DFT results

Compound; System; Method; Remark; Result
AlHF2(a) → AlHF(a) + F(a) on RuAl(110)-Al/Ru; -; rev-vdW-DF2; this method puts whole depositions too far uphill; ΔE_rxn (species adsorbed separately) 0.51 eV
carbon-bridged OSG (SiCOH) with bridging CH2:O = 1:3 (model Si32C16O48H32); reaction Si-C + H2S → Si-SH + H-C of one molecule with one Si-C bond, at one 1.84 Å bond picked as typical, with the attacked Si bonded to 3 O and 1 C, and the leaving C to 2 H and 2 Si at angles of 110°, 110° and 110° to the bond; r²SCAN on r²SCAN+rVV10 geometries; "the same calculation in r2SCAN+rVV10 missed its lab check on reaction energies; the glass is a bond-switching model"; energy change on reaction, starting from the free gas and the gas-free glass (negative when favoured) 1.00 eV
(2×1)-reconstructed Si(100) surface with each dimer atom capped by a single H; etch step (*Si)2(*SiH)SiH → the surface without it + SiH2(g) (SiH2 leaving, with its neighbour's H), 1.18 nm² cell; RPBE//r²SCAN+rVV10; "r2SCAN+rVV10 missed its lab check on desorption; for the first to leave a perfect terrace"; ΔE_rxn (to separated products) 5.69 eV
bare (100) facet of TiN; "etch step *NH2 + *NH → *N + NH3(g) (NH3 forming from NH2 and a neighbouring NH; once the site has reacted with 3 HF), 1.16 nm² cell"; RPBE//r²SCAN+rVV10; "not checked against measurements; the initial surface may have a lower form; the reference surface relaxed to a lower form"; reaction energy including product desorption 0.00 eV
Si0.5Ge0.5(100)-(2×1):F (one F per dimer atom); "etch step (*Si)SiF3 + *Ge-F → *Si-*Ge + SiF4(g), where the two that stay were already bonded before the step (SiF4 leaving, with a neighbour's F; once the site has reacted with 2 F2), at the Si that starts bonded to F at 1.56, F at 1.58, F at 1.60 and Si at 2.33 Å, whose 2.33 Å bond breaks, 1.22 nm² cell"; RPBE//r²SCAN+rVV10; "r2SCAN+rVV10 missed its lab check on desorption; may include the relief of strain in an etched pit; one random arrangement of the alloy"; ΔE_rxn (to separated products) -1.28 eV
reaction NiCp(NO)* + H* → Ni(NO)* + CpH* on Ni/Si-terminated NiSi(010) (axes b < a < c); -; RPBE//rev-vdW-DF2; this method puts whole depositions too far uphill; ΔE_rxn (species adsorbed separately) -0.24 eV
loss of the CH3NC(CH3)NCH2 ligand from Cu(CH3NC(CH3)NCH2)* to the Cu(111) surface, leaving Cu*; -; RPBE//rev-vdW-DF2; this method puts whole depositions too far uphill; ΔE_rxn (species adsorbed separately) 0.32 eV
In2O3 in non-crystalline form; reaction In-O + NH3 → In-NH2 + H-O of one molecule with one In-O bond, at one 2.24 Å bond picked as typical, with the attacked In bonded to 6 O, and the leaving O to 4 In at angles of 99°, 100° and 103° to the bond; rev-vdW-DF2 on r²SCAN+rVV10 geometries; "the same calculation in r2SCAN+rVV10 missed its lab check on reaction energies; a learned potential made the glass; other bonds change too; the search is unsure in glasses with a metal; the attacked bond doesn't fully break; includes a lasting rearrangement of the glass"; energy change on reaction, starting from the free gas and the gas-free glass (negative when favoured) 1.88 eV
bond-breaking step SiClCH3* → CH3* + SiCl* on C54-TiSi2(131) (a < b < c) terminated in Si/Ti; -; rev-vdW-DF2; not checked against measurements; ΔE_rxn (species adsorbed separately) 0.14 eV
the reaction Si2H6* → 2 SiH3* on Si-terminated MnP-type RhSi(011) (axes b < a < c) precovered with 4.4 CH2CHCH2 per nm²; 1.58 nm² cell; RPBE//rev-vdW-DF2; "not checked against measurements; an adsorbed state may be short-lived"; ΔE_rxn (species adsorbed separately) 0.25 eV
hydroxylated m-HfO2(-111), OH_t = 2.3 nm⁻² and OH_br = 2.3 nm⁻² (t = terminal, br = bridging); reaction O-H* + WCl5 → O-WCl4* + HCl (first ligand exchange), 1.31 nm² cell; rev-vdW-DF2//r²SCAN+rVV10; not checked against measurements; "net reaction energy including product desorption, from separated reactants to separated products -1.95 eV; energy of reaction from isolated reactants to adsorbed products, before any product desorbs -2.55 eV; E_des of the gaseous product 0.60 eV"
the reaction HN(CH3)2* → CH3NHCH2* + H* on Co/Si-terminated CoSi2(110); -; rev-vdW-DF2; not checked against measurements; ΔE_rxn (species adsorbed separately) -0.07 eV
surface reaction CH3CCHC(CH2)O* → CH2CCHC(CH2)O* + H* over η2-CuAl(001) (Al/Cu termination, b < c < a setting); -; optB88-vdW//rev-vdW-DF2; not checked against measurements; ΔE_rxn (species adsorbed separately) 0.35 eV
elementary step CH3CH2C* → CH3CHC* + H* on the Si-terminated (210) surface of HfSi (cell with b < c < a); -; rev-vdW-DF2; not checked against measurements; ΔE_rxn (species adsorbed separately) 0.14 eV
the reaction CH3CH2OH* → CH3CHOH* + H* on Ru(0001) precovered with 3.1 Me-amd per nm²; 1.59 nm² cell, Me-amd: N,N'-dimethylacetamidinate; RPBE//rev-vdW-DF2; not checked against measurements; ΔE_rxn (species adsorbed separately) 1.11 eV
the reaction MoCl4* + SiI3* → MoCl3* + SiClI3* on Si-terminated Mo5Si3(110); -; optB88-vdW//rev-vdW-DF2; "this method puts whole depositions too far uphill; a bond is so stretched that an adsorbate may be little more than its pieces"; ΔE_rxn (species adsorbed separately) -1.07 eV